Simulation summary

full matrix elements in PBEsol, on HSE06's bands predicts that beta-GaSe (carriers: electrons) has an electron mobility from full matrix elements of 710 cm²/(V s).

full matrix elements in PBEsol, on HSE06's bands gives hexagonal Li2O2 (P63/mmc) an electron mobility from full matrix elements of 26 cm²/(V s).